Li9Ge4 [P6_3/mmc], shear strain of +1.12% between the [1-100] and [11-20] directions
functional: GGA-PBE
density of states within about 0.4 eV of the Fermi level: 0.206 states/eV per atom
energy relative to the unstrained cell: 0.151 meV/atom
shear stress: 0.291 GPa

CuZn5O6 [Cm]
functional: LDA
remark: doubtful
density of states within about 0.4 eV of the Fermi level: 0.330 states/eV per atom

Sn3GeTe8 [P2/m]
functional: rev-vdW-DF2
density of states within about 0.4 eV of the Fermi level: 0.633 states/eV per atom

Hf3Nb4C3N4 [Cm], uniaxial [010] strain of +1%
functional: WC
density of states within about 0.4 eV of the Fermi level: 0.334 states/eV per atom

ScTaPd2Ga2 [Pmc2_1]
functional: GGA-PBEsol
density of states within about 0.4 eV of the Fermi level: 0.678 states/eV per atom

MgP2W2O10 [P1]
functional: GGA-PBE
density of states within about 0.4 eV of the Fermi level: 0.533 states/eV per atom

ordered Pd2Ge0.5Si0.5 [Pmmn], P = 6 GPa
functional: r²SCAN
density of states within about 0.4 eV of the Fermi level: 0.404 states/eV per atom

Li4GaBSb2 [R-3m], P = 1.5 GPa
functional: r²SCAN+SOC
density of states within about 0.4 eV of the Fermi level: 0.193 states/eV per atom